DFT results

[r²SCAN+U] triclinic Zn₂MnSbO₆ (P1, no. 1): convex hull distance ΔE_hull = 41 meV atom⁻¹, ρ = 6.25 g cm⁻³, spin-orbit-corrected formation energy per atom = -1.755 eV atom⁻¹